{"formula": "CaGa2O4", "sg": "Pna21, No. 33", "case": "Ni incorporated on the Ga sublattice (NiGa), site 4a at 0.15 0.24 0.35", "xc": "r²SCAN with HSE06 band edges", "remark": "further charges may be stable", "transition level above valence band (+1/0) [eV]": 1.19, "transition level below conduction band (+1/0) [eV]": 3.68, "transition level above valence band (0/-1) [eV]": 2.92, "transition level below conduction band (0/-1) [eV]": 1.96}
{"formula": "α-Mg3Sb2", "case": "vacancy on the Sb sublattice (VSb)", "xc": "r²SCAN+rVV10 with HSE06 band edges", "remark": "further charges may be stable", "transition level above valence band (+1/0) [eV]": 0.62, "transition level below conduction band (+1/0) [eV]": 0.00}
{"formula": "beta-GaS", "case": "H interstitial (H_{i})", "xc": "r²SCAN+rVV10 with HSE06 band edges", "transition level above valence band (+1/-1) [eV]": 1.20, "transition level below conduction band (+1/-1) [eV]": 1.13}
{"formula": "Y(CN2)F", "sg": "P21/m, No. 11", "case": "N-on-F antisite defect (NF)", "xc": "HSE06", "transition level above valence band (-1/-2) [eV]": 2.76, "transition level below conduction band (-1/-2) [eV]": 1.80}
{"formula": "ordered Hf0.5Zr0.5O2", "sg": "Pc, No. 7", "case": "F–vacancy defect pair (FO–VO), an ordered alloy", "xc": "r2SCAN", "transition level above valence band (+3/+2) [eV]": 2.82, "transition level above valence band (+2/+1) [eV]": 2.92, "transition level above valence band (+1/0) [eV]": 4.08, "transition level above valence band (0/-3) [eV]": 4.29}
{"formula": "Ti2Pt2SnSi", "sg": "Pm", "case": "In on Si's site, site 1b at 0.62 0.5 0.37", "xc": "r²SCAN with HSE06 band edges", "transition level above valence band (0/-1) [eV]": 0.03, "transition level below conduction band (0/-1) [eV]": 1.41}
{"formula": "alpha-quartz SiO2", "sg": "P3221, No. 154", "case": "C incorporated on the O sublattice (CO)", "xc": "PBE0", "transition level above valence band (+2/0) [eV]": 2.35, "transition level above valence band (0/-1) [eV]": 5.51, "transition level above valence band (-1/-2) [eV]": 6.07}
{"formula": "2H-WS2", "case": "sulfur–tungsten divacancy (VS–VW)", "xc": "HSE06", "remark": "a lower state of v_S–v_W(-1) may be missing", "transition level above valence band (0/-1) [eV]": 0.43, "transition level below conduction band (0/-1) [eV]": 1.08, "transition level above valence band (-1/-2) [eV]": 0.89, "transition level below conduction band (-1/-2) [eV]": 0.61}